Simulation summary

Calculations on the reaction SiFN(CH3)2* → SiN(CH3)2* + F* on Si/Ti-terminated C54-TiSi2(131) (axes a < b < c) with optB88-vdW//rev-vdW-DF2 (remark: the same calculation in rev-vdW-DF2 missed its lab check) yield an activation barrier relative to the adsorbed reactant of 0.11 eV. With rev-vdW-DF2, we obtain for the reaction Ni(iPr-dad)2* → Ni(CH3CH(CH3)NCHCHNC(CH3)CH3)(iPr-dad)* + H* on Ni/Si-terminated NiSi(111) precovered with 2.6 Si per nm² (1.54 nm² cell, iPr-dad: 1,4-diisopropyl-1,4-diazabutadiene) (remark: this method missed its lab check on clean surfaces' barriers; DFT didn't follow the whole path) an activation barrier relative to the adsorbed reactant of 0.55 eV and a transition-state energy relative to the gas-phase reactant of -1.24 eV. With r²SCAN+rVV10//rev-vdW-DF2, we obtain for the reaction Ir(C2H4)2(Cp)* → Ir(cyclo[CCHCHCHCH])(C2H4)2* + H* on Ir(111) precovered with 1.9 (Cp) per nm² (1.61 nm² cell) (remark: the same calculation in rev-vdW-DF2 missed its lab check on clean surfaces' barriers; the layer has a lower arrangement that the search missed; the barrier may be too high, as the path starts above the reactants' lowest state) an activation barrier relative to the adsorbed reactant of 0.36 eV. Calculations on the reaction SiH3Cl* → SiH2Cl* + H* on Si-terminated TaSi2(10-12) precovered with 9.2 Cl per nm² (1.53 nm² cell) with RPBE//rev-vdW-DF2 (remark: the surface itself rearranges; the layer rearranges into a lower form than its reference; the layer has a lower arrangement that the search missed; the barrier may be too high, as the path starts above the reactants' lowest state; counts from the reactant's rearranged layer; the top may be too high, as its layer is in a higher form than the reactant's; may include a further rebuilding of the surface; the layer is metastable; the reactant is unbound in this method, so this means little) yield an activation barrier relative to the adsorbed reactant of 2.53 eV. With r²SCAN+rVV10//rev-vdW-DF2, we obtain for loss of the CH3NC(CH2)NCH3 ligand from adsorbed Cu(CH3NC(CH2)NCH3), leaving Cu* and CH3NC(CH2)NCH3* on Al/Cu-terminated θ-CuAl2(101) (remark: the same calculation in rev-vdW-DF2 missed its lab check; the saddle has no imaginary mode on a rigid slab) an activation barrier relative to the adsorbed reactant of 0.42 eV. Calculations on the reaction CH3CCH2* → CH3CCH* + H* on Al-terminated NiAl(100) with RPBE//rev-vdW-DF2 yield an activation barrier relative to the adsorbed reactant of 0.57 eV. With rev-vdW-DF2, we obtain for dissociation of adsorbed Zr(CH3)I3 into adsorbed ZrI3 and CH3 on the Al-terminated (110) surface of D0₂₃ ZrAl3 (remark: this method missed its lab check) an activation barrier relative to the adsorbed reactant of 0.61 eV. Calculations on H elimination from cyclo[C(CH2)CHCHCHCH]* to cyclo[C(CH)CHCHCHCH]* + H* on HfSi(210) with Si termination (axes b < c < a) with optB88-vdW//rev-vdW-DF2 (remark: the same calculation in rev-vdW-DF2 missed its lab check) yield an activation barrier relative to the adsorbed reactant of 1.20 eV and a transition-state energy relative to the gas-phase reactant of -1.25 eV. Calculations on the reaction Ni(CH2CHCH2)2* → Ni(CH2CHCH2)(CH2CCH2)* + H* on Si-terminated NiSi2(111) precovered with 2.6 N(CH3)2 per nm² (1.15 nm² cell) with optB88-vdW//rev-vdW-DF2 (remark: the same calculation in rev-vdW-DF2 missed its lab check on clean surfaces' barriers; the barrier may be too low, as DFT didn't follow the whole path) yield an activation barrier relative to the adsorbed reactant of 1.56 eV, a transition-state energy relative to the gas-phase reactant of -0.71 eV and a transition-state energy relative to that on the clean surface, both referenced to the gas phase of 0.82 eV. Calculations on ZnI* → Zn* + I* on Mo(110) with RPBE//rev-vdW-DF2 (remark: a bond is so stretched that an adsorbate may be little more than its pieces) yield an activation barrier relative to the adsorbed reactant of 0.00 eV. With optB88-vdW//rev-vdW-DF2, we obtain for the reaction Al(CH3)F2* → AlF2* + CH3* on Pt(111) (remark: the same calculation in rev-vdW-DF2 missed its lab check; a bond is so stretched that an adsorbate may be little more than its pieces) an activation barrier relative to the adsorbed reactant of 0.06 eV. With rev-vdW-DF2, we obtain for the surface reaction CH3CCHCCH3_ads → CH3CCHCCH2_ads + H_ads on CoSi2(110), Co/Si termination (remark: this method missed its lab check) an activation barrier relative to the adsorbed reactant of 1.06 eV. With optB88-vdW//rev-vdW-DF2, we obtain for AlH2(hfac)* dissociation to AlH2* + hfac* on the (111) face of copper (hfac: hexafluoroacetylacetonate) (remark: the same calculation in rev-vdW-DF2 missed its lab check; a bond is so stretched that an adsorbate may be little more than its pieces; DFT didn't follow the whole path; the top lies below the separated reactants or products) an activation barrier relative to the adsorbed reactant of 1.66 eV. Calculations on Si2Cl6* → SiCl2SiCl3* + Cl* on the Si-terminated tetragonal MoSi2(112) surface with 1.8 C6H6/nm² preadsorbed (in-plane cell area 1.65 nm²) with optB88-vdW//rev-vdW-DF2 (remark: the same calculation in rev-vdW-DF2 missed its lab check on clean surfaces' barriers) yield an activation barrier relative to the adsorbed reactant of 0.65 eV and a transition-state energy relative to the gas-phase reactant of -0.33 eV. With rev-vdW-DF2, we obtain for the Hf(NH)F* fragmentation step giving HfF* + NH* on a HfN(100) slab with an Hf/N mixed termination (remark: this method missed its lab check; the saddle has no imaginary mode on a rigid slab) an activation barrier relative to the adsorbed reactant of 2.68 eV. With optB88-vdW//rev-vdW-DF2, we obtain for Ru(acac)2(CO)2(ads) → Ru(CH3C(O)CHC(CH2)O)(acac)(CO)2(ads) + H(ads) on B-precovered Ru(10-15) (10.6 B/nm²) (1.69 nm² cell, acac: acetylacetonate) (remark: the same calculation in rev-vdW-DF2 missed its lab check on clean surfaces' barriers; the surface itself rearranges; the search may have missed a lower arrangement of the layer) an activation barrier relative to the adsorbed reactant of 0.51 eV. Calculations on the surface reaction RuH2(PF3)4_ads → RuH(PF3)4_ads + H_ads on RuAl(110), Al/Ru termination with optB88-vdW//rev-vdW-DF2 (remark: the same calculation in rev-vdW-DF2 missed its lab check; a pose with a barely broken bond is lower; an earlier saddle may be higher; further bonds break past the saddle; the top lies below the separated reactants or products) yield an activation barrier relative to the adsorbed reactant of -0.01 eV. With rev-vdW-DF2, we obtain for C2H4* → CH2CH* + H* on Rh(100) (remark: this method missed its lab check) an activation barrier relative to the adsorbed reactant of 0.38 eV and a transition-state energy relative to the gas-phase reactant of -1.05 eV. With RPBE//rev-vdW-DF2, we obtain for the reaction TiCpCl3* → Ti(cyclo[CCHCHCHCH])Cl3* + H* on Al-terminated Al3Ti(110) precovered with 7.1 CH3 per nm² (1.4 nm² cell) (remark: an adsorbed state may be short-lived; the layer has a lower arrangement that the search missed; the search may have missed a lower arrangement of the layer; the layer is metastable; the reactant is unbound in this method, so this means little) an activation barrier relative to the adsorbed reactant of 3.93 eV. With r²SCAN+rVV10//rev-vdW-DF2, we obtain for the reaction AlCl3I* → AlCl3* + I* on Al/Cu-terminated η2-CuAl(001) (axes b < c < a) (remark: the same calculation in rev-vdW-DF2 missed its lab check) an activation barrier relative to the adsorbed reactant of 0.10 eV. With r²SCAN+rVV10//rev-vdW-DF2, we obtain for the surface step SiH3N(CH3)2* → SiH2N(CH3)2* + H* on the Si-terminated (011) facet of MnP-structured RhSi (axis convention b < a < c) at 12.6 Si/nm² precoverage (in-plane cell area 1.58 nm²) (remark: the same calculation in rev-vdW-DF2 missed its lab check on clean surfaces' barriers; the search may have missed a lower arrangement of the layer) an activation barrier relative to the adsorbed reactant of 0.34 eV and a transition-state energy relative to the gas-phase reactant of -0.65 eV. With r²SCAN+rVV10//rev-vdW-DF2, we obtain for the bond scission step MoNBr2* → MoBr2* + N* on the Mo/N-terminated (001) facet of β-Mo2N (remark: the same calculation in rev-vdW-DF2 missed its lab check; a lower path, on which other bonds change too, may exist; a much lower path may exist) an activation barrier relative to the adsorbed reactant of 1.31 eV. Calculations on the reaction Sc(acac)3* → Sc(acac)2* + acac* on Al/Sc-terminated Al3Sc(111) precovered with 10.3 Sc per nm² (2.03 nm² cell, acac: acetylacetonate) with r²SCAN+rVV10//rev-vdW-DF2 (remark: the same calculation in rev-vdW-DF2 missed its lab check on clean surfaces' barriers; the surface itself rearranges; may include the slab's own magnetism; it may split as it lands; the saddle has no imaginary mode on a rigid slab) yield an activation barrier relative to the adsorbed reactant of 0.49 eV. Calculations on the reaction ScCp2Cl* → ScCp2* + Cl* on Sc/Si-terminated ScSi(010) (axes c < a < b) with r²SCAN+rVV10//rev-vdW-DF2 (remark: the same calculation in rev-vdW-DF2 missed its lab check) yield an activation barrier relative to the adsorbed reactant of 0.30 eV and a transition-state energy relative to the gas-phase reactant of -2.26 eV. Calculations on SiBr3CH3* → SiBr3* + CH3* on the Si-terminated TiSi(210) surface (b < c < a) with RPBE//rev-vdW-DF2 (remark: only an estimate, as no saddle converged; the reactant is unbound in this method, so this means little) yield an activation barrier relative to the adsorbed reactant of 1.16 eV. Calculations on the dissociation of adsorbed AlH(CH3)Cl into adsorbed AlHCl and CH3 on the Al-terminated Ni2Al3(10-11) surface with rev-vdW-DF2 (remark: this method missed its lab check) yield an activation barrier relative to the adsorbed reactant of 0.85 eV and a transition-state energy relative to the gas-phase reactant of -1.44 eV.